| crystal | symmetry | theory | harmonic mean of the directional hole effective masses [m0] |
|---|---|---|---|
| monoclinic C<sub>3</sub>H<sub>6</sub>MoN<sub>2</sub>O<sub>6</sub> | P2<sub>1</sub>/m | rVV10 | 6.366 |